Calculated properties

amorphous indium gallium zinc oxide with an atomic ratio of In:Ga:Zn = 1:3:6, O atom (bonded to 1 Ga and 2 Zn; 2.83 Å from the defect) at an O vacancy holding one H (charge +1; as H on metal; the missing O was bonded to 2 Ga and 2 Zn; nearest metals Ga at 1.8 Å, Ga at 2.3 Å, Zn at 2.3 Å, Zn at 2.5 Å and Zn at 3.2 Å)
functional: r2SCAN
remark: such values missed their lab check; a learned potential made the glass
quadrupole coupling C_Q of ¹⁷O: 4.89 MHz
field-gradient asymmetry η: 0.31

amorphous indium gallium zinc oxide with an atomic ratio of In:Ga:Zn = 10:1:1, O atom (bonded to 2 In and 1 Ga; 2.78 Å from the defect) at an O vacancy holding two H (charge +2; as one H on metal and a hydroxyl; the missing O was bonded to 3 In; nearest metals In at 1.8 Å, In at 2.3 Å, In at 2.3 Å, In at 3.2 Å and In at 3.6 Å)
functional: LAK on r2SCAN geometries
remark: such values missed their lab check; a learned potential made the glass
quadrupole coupling C_Q of ¹⁷O: 5.35 MHz

zinc blende InP (space group F-43m), Mn substitutional on In, q = -1, 2S = 5, no scattering by free electrons or holes
functional: HSE06 (partly with r2SCAN force constants) + T-matrix and Boltzmann transport
remark: the same calculation in r2SCAN missed its lab check on dopants that give free carriers; the defect's scattering is probably a little low; leaves out scattering by the defect's spin or reorientation; the change in the bonds probably reaches beyond the atoms calculated
lattice thermal conductivity at 300 K (1e17 defects/cm³): 71.6 W/(m K)
lattice thermal conductivity at 300 K (1e18 defects/cm³): 70.9 W/(m K)
lattice thermal conductivity at 300 K (1e19 defects/cm³): 64.8 W/(m K)
lattice thermal conductivity at 300 K (1e20 defects/cm³): 40.4 W/(m K)
lattice thermal conductivity at 300 K (1e21 defects/cm³): 16.6 W/(m K)

freestanding (100)-oriented HfO<sub>2</sub> thin film 6 cation layers thick, cut from the ferroelectric orthorhombic Pca2_1 phase, polar axis: c, adsorbed HF: 1 per face, cell area: 25 Å²
functional: one-shot HSE06 on r2SCAN+rVV10 orbitals and geometries
remark: not checked against measurements; sensitive to the arrangement of H; the k-mesh can miss a band edge
ionisation energy (mean of both faces): 8.79 eV
electron affinity (mean of both faces): 2.56 eV
calculated band gap (counting any surface states): 6.2 eV

thermal ALD of Ru on Ru(0001) from [RuCl2(CO)3]2, then Al(CH3)3, doses: 10 Pa for 2 s then 100 Pa for 10 s, with 5 s purges
functional: a mean-field microkinetic model on r2SCAN+rVV10//rev-vdW-DF2 (worse than guessing on published processes)
remark: this model missed its lab check; the model has no sink for the precursor's carbon, so any that stays limits growth; no growth of Ru, with solid C favoured; that may be false, as this functional puts deposition too far uphill
net Ru growth per cycle (100 °C): 0.00 atoms/nm²
net Ru growth per cycle (200 °C): 0.00 atoms/nm²
net Ru growth per cycle (300 °C): 0.00 atoms/nm²

decomposition of adsorbed Mo(C<sub>6</sub>H<sub>6</sub>)(CO)<sub>2</sub> to adsorbed Mo(C<sub>6</sub>H<sub>6</sub>)(CO) and adsorbed CO on the Mo(110) surface
functional: optB88-vdW//rev-vdW-DF2
remark: the same calculation in rev-vdW-DF2 missed its lab check; the saddle has no imaginary mode on a rigid slab; the barrier may be too low, as DFT didn't follow the whole path
activation barrier from the adsorbed reactant: 0.59 eV

loss of one I atom from adsorbed SiCl<sub>2</sub>I to the surface, forming SiCl<sub>2</sub>* and I*, on Si-terminated TaSi<sub>2</sub>(10-12)
functional: harmonic transition-state theory on rev-vdW-DF2
remark: this method missed its lab check on barriers; the surface itself rearranges
log10 of the backward rate constant in s⁻¹ (300 °C, per site at unit coverages): 8.8

amorphous indium gallium zinc oxide with an atomic ratio of In:Ga:Zn = 3:1:2, Ga atom (bonded to 5 O; 2.40 Å from the defect) at an O vacancy (charge +2; the missing O was bonded to 2 In and 1 Ga; nearest metals Ga at 2.4 Å, In at 2.6 Å, Ga at 3.2 Å, In at 3.3 Å and Zn at 3.4 Å)
functional: LAK on r2SCAN geometries
remark: such values missed their lab check; a learned potential made the glass
quadrupole coupling C_Q of ⁷¹Ga: -14.7 MHz

CH3CH(CH3)CH3 adsorbed on Al-terminated θ-CuAl2(001)
functional: rev-vdW-DF2
zero-point energy change on adsorption: 0 eV
net Bader charge on the adsorbate: -0.08 e
work function change on adsorption (one adsorbate per 1.46 nm²): -0.12 eV
highest harmonic wavenumber of the adsorbate: 2991 cm-1

dissociative electron attachment to gas-phase MoOBr<sub>4</sub> yielding MoBr<sub>4</sub>⁻ + O
functional: PBE0-D3(BJ)//ωB97X-D3(BJ)
remark: not checked against measurements
thermochemical threshold energy at 0 K: 1.57 eV

diamond cubic Si (space group Fd-3m), substitutional Be, charge -1, spin 1/2, about C3v symmetry, nucleus: Si with 4 Si at 2.36 to 2.37 Å, 3.93 Å from the atom with the most spin, mean of 3 alike
functional: PBEsol on HSE06 geometries
remark: probably depends on the cell's size
net spin on the atom (in its Voronoi cell): 0.021 electrons

surface reaction CH<sub>3</sub>CH<sub>2</sub>I_ads → CH<sub>2</sub>CH<sub>2</sub>I_ads + H_ads on single-crystal W(110)
functional: harmonic transition-state theory on RPBE//rev-vdW-DF2
remark: further bonds break past the saddle
log10 of the forward rate constant in s⁻¹ (200 °C): 10.1
log10 of the forward rate constant in s⁻¹ (300 °C): 10.5
log10 of the forward rate constant in s⁻¹ (400 °C): 10.7
log10 of the backward rate constant in s⁻¹ (300 °C, per site at unit coverages): 8.8
log10 of the reaction probability per collision from the gas (300 °C): -1.5

Pd<sub>2</sub>Si (space group P-62m), randomly distributed Si vacancies, concentration 17% on the silicon sublattice, 5.8 per 100 sites overall, frozen ions, orientationally averaged
functional: LDA + Kubo-Greenwood on PBEsol geometries
remark: not checked against measurements; part may come from the host's own distortion; many defects may have changed form on relaxing; a cell changed shape, which a film might not allow
residual resistivity: 71.8 μΩ cm
residual resistivity per defect concentration: 12 μΩ cm per % of sites

unsupported ultrathin film of rutile-phase TiO<sub>2</sub> (P42/mnm) consisting of 10 cation planes parallel to (001), clean surface
functional: r2SCAN+rVV10
remark: not checked against measurements
mean cation Bader charge in cation layer 1 (counted from the surface, mean of both faces): 2.22 e
mean cation Bader charge in cation layer 2 (counted from the surface, mean of both faces): 2.32 e
mean cation Bader charge in cation layer 3 (counted from the surface, mean of both faces): 2.32 e
mean cation Bader charge in cation layer 4 (counted from the surface, mean of both faces): 2.34 e
mean cation Bader charge in cation layer 5 (counted from the surface, mean of both faces): 2.34 e

amorphous indium gallium zinc oxide with an atomic ratio of In:Ga:Zn = 2:1:2, Ga atom (neighbours O at 1.81, 1.83 and 1.86 Å; H at 1.66 Å; nearest metal Zn at 3.02 Å; 1.63 Å from the defect) at an O vacancy holding one H (charge +1; as H on metal; the missing O was bonded to 1 In, 1 Ga and 1 Zn; nearest metals Ga at 1.6 Å, Zn at 2.0 Å, In at 2.4 Å, Zn at 3.5 Å and Zn at 3.7 Å)
functional: LAK on r2SCAN geometries
remark: such values missed their lab check; a learned potential made the glass; the sign means little, as η is near 1
quadrupole coupling C_Q of ⁷¹Ga: -13.4 MHz
field-gradient asymmetry η: 0.94

bare (111)-oriented gold surface, ordered monolayer of the carboxylic acid C5H10O2 (R-COOH → RCOO* + ½ H2, R = butyl), 4.58 molecules/nm², 1 per cell
functional: optB88-vdW on rev-vdW-DF2 geometries
remark: this kind of calculation missed its lab check; such changes were mostly too negative; noisy by about 0.05 eV; without the herringbone reconstruction
change in work function on coating: -0.84 eV

glassy InGaZnO<sub>4</sub>, In atom (bonded to 6 O; 2.97 Å from the defect) at interstitial H (charge -1; as a hydroxyl; nearest metals Zn at 2.5 Å, Ga at 2.6 Å, Ga at 2.6 Å, Zn at 2.7 Å and In at 3.0 Å)
functional: LAK on r2SCAN geometries
remark: such values missed their lab check, which had only other elements; a learned potential made the glass; it may ionize in a larger cell; metals trap two of the electrons, and in HSE06 such forms are almost never as stable as charge +1; includes a lasting rearrangement of the glass
quadrupole coupling C_Q of ¹¹⁵In: 184 MHz

SiO2 on Si0.75Ge0.25(001) strained to Si, O atom (bonded to 1 H at 1.00 Å and 2 Si at 1.82 to 1.83 Å; bonded to the added H; at the interface) at interstitial H (charge +1; 1.0 Å into the amorphous SiO2 from the interface) in a stack
functional: r2SCAN ΔSCF on HSE06 geometries
remark: atoms' shifts narrowly missed their lab check; one small model of the interface; the alloy is an ordered stand-in
core-level O 1s binding-energy shift (relative to the same atom without the defect): 2.84 eV

neutral Li atom interacting with a neutral Rh atom in vacuum, zero of energy at infinitely separated atoms, lowest electronic state obtained
functional: scalar-relativistic r2SCAN
remark: not checked against measurements
interaction energy (1.4 Å apart): 2.728 eV
interaction energy (1.5 Å apart): 1.377 eV
interaction energy (1.6 Å apart): 0.447 eV
interaction energy (1.8 Å apart): -0.746 eV
interaction energy (2 Å apart): -1.414 eV

interstitial H in non-crystalline In-Ga oxide of metal ratio In:Ga = 3:1, simulation cell of 180 atoms, sample ID 6
functional: r2SCAN + transition-state theory
remark: a learned potential made the glass; the activation energy is too high, to judge by measurements
activation energy of the defect's diffusivity (charge +1, 100 to 400 °C): 1.01 eV
log10 of the diffusivity's Arrhenius prefactor in cm²/s (charge +1, 100 to 400 °C): -2.4

monoclinic Ga<sub>2</sub>O<sub>3</sub>, Mg substitutional on Ga, charge +1, spin 1, on the Ga site with 6 O at a mean 2.00 Å, about C1 symmetry, nucleus: O with 3 Ga at 1.90 to 2.05 Å, 4.64 Å from the atom with the most spin
functional: PBEsol on HSE06 geometries
isotropic ¹⁷O hyperfine coupling a: -20.1 MHz
axial ¹⁷O hyperfine coupling b (A∥ = a + 2b): -25.5 MHz
quadrupole coupling eQVzz/h of ¹⁷O: -0.78 MHz
net spin on the atom (in its Voronoi cell): 0.325 electrons

silicon-doped Pca2_1 HfO<sub>2</sub> (6.25% of cation sites) with the dopants filling neighbouring cation planes perpendicular to the polar c axis successively, free of stress, Hf<sub>30</sub>Si<sub>2</sub>O<sub>64</sub> per cell, coherent 180° polarization switching through the tetragonal (t) phase
functional: LDA
remark: not checked against measurements; the tetragonal structure is distorted
switching barrier: 23.8 meV per formula unit
energy of the reversed state relative to the start, with the dopants left in place: 0.0 meV per formula unit
spontaneous polarization (half the charge switched along c): 49.1 μC/cm²

4H-SiC, Na substitutional on Si, 4H, Si(k) site, q = -3, defect concentration 1×10²⁰ cm⁻³, T = 300 K, RTA, free-carrier scattering neglected
functional: r2SCAN + T-matrix and Boltzmann transport
remark: this method missed its lab check on dopants that give free carriers; the defect's scattering is probably a little low
phonon frequency (below which 50% of the heat is carried): 3.1 THz
phonon mean free path (below which 50% of the heat is carried): 1400 nm

wurtzite AlN (space group P63mc), Zr on Al's site, net spin 0 μB at charge +1 and 1 μB at charge 0
functional: HISS
remark: this method missed its lab check
transition level above valence band (+1/0): 5.06 eV
transition level below conduction band (+1/0): 1.56 eV

substitutional Pt at the Si site 0.6 Å below the Co/Si-terminated CoSi(100) surface
functional: rev-vdW-DF2
remark: this method missed its lab check on pure metals
segregation energy (from the like site 4.4 Å deep, negative if this site is favored): -0.60 eV

binding of C<sub>3</sub>H<sub>2</sub>O<sub>4</sub>²⁻ to [Y(H<sub>2</sub>O)<sub>8</sub>]³⁺ in water to give [Y(C<sub>3</sub>H<sub>2</sub>O<sub>4</sub>)(H<sub>2</sub>O)<sub>5</sub>]⁺ and 3 H<sub>2</sub>O, ligand, in any protonation state: malonate
functional: ωB97M-V/SMD//B3LYP-D4 with 12 explicit outer waters
remark: this method missed its lab check; the method's mean absolute error on like measurements is 1.8 log units
log10 of the binding constant at 25 °C: 7.7
standard Gibbs energy of reaction at 25 °C: -43.8 kJ/mol

substitutional fluorine impurity (F_O) in an amorphous oxide of Ga and Zn in the atomic ratio 5:1, site: O, original coordination: 3 Ga (1.81, 1.87, 1.96 Å), Fermi level: CBM, reference states: ½F<sub>2</sub> and ½O<sub>2</sub>
functional: HSE06
remark: a learned potential made the glass; not checked against measurements; one site in one model; includes a lasting rearrangement of the glass
formation energy (charge -1): 0.01 eV

(10-10) 180° domain boundary of R3c LiTaO<sub>3</sub>, ferroelectric X wall, ε<sub>1</sub> = ε<sub>2</sub> = +1% (axis 3 polar)
functional: r2SCAN+rVV10
wall width 2ξ of a tanh profile: 2.3 Å

pristine α-Al<sub>2</sub>O<sub>3</sub>(0001), C atom (bonded to 3 H and N; one of 6 alike) of intact adsorbed SiH(NMe2)3, adsorbed at a surface density of 0.73 × 10¹⁴ per cm²
functional: PBEsol ΔSCF on r2SCAN+rVV10 geometries
remark: its lab check passed, but had no case like this
core-level C 1s binding energy (from the vacuum level of the adsorbate-free surface, calibrated to one measured line): 291.43 eV

a-SiO<sub>2</sub> slab with 4.1 surface OH per nm², reaction C7H18NO2Si* + H* → C3H9N + C4H10O2Si* at a full inhibitor layer of (3-aminopropyl)triethoxysilane (bound by APTES + H* → SiC7H18NO2* + C2H6O; 1.4 per nm²), A = 1.45 nm² per cell
functional: ωB97M-V//r2SCAN+rVV10
remark: r2SCAN+rVV10 missed its lab check on layers' densities and losses; a higher saddle may lie on the way; one patch of a glass that a learned potential made; the saddle covers only part of the step; the slab has a lower form
activation barrier: 2.76 eV

gas-phase reaction [NbMe5]2 → 2 NbMe5
functional: CCSD(T)//PBE0-D3(BJ)
remark: not checked against measurements; the dimer is a loose pair
dissociation enthalpy at 298 K: 15.1 kJ/mol

attack of water on Si(OH)<sub>3</sub>-OZr(OH)<sub>3</sub> (a cluster representing zirconium silicate) that breaks the Si–O bond in aqueous solution, +3 explicit H2O, pure H2O, associative
functional: LC-ωPBE-D3(BJ)/SMD//B3LYP-D4
remark: this method missed its lab check; includes the metal's uptake of water; the metal may hold too few waters; forms with a further bridge, which can be much lower, were left out
Gibbs energy of the reactant complex relative to the separated reactants (25 °C): -36.5 kJ/mol
Gibbs energy of the first transition state relative to the separated reactants (Si-O forms and H transfer, 25 °C): 38.0 kJ/mol
Gibbs energy of the intermediate relative to the separated reactants (adduct, 25 °C): 9.2 kJ/mol
Gibbs energy of the second transition state relative to the separated reactants (Si-O breaks, 25 °C): 26.8 kJ/mol
Gibbs energy of the product complex relative to the separated reactants (25 °C): -10.2 kJ/mol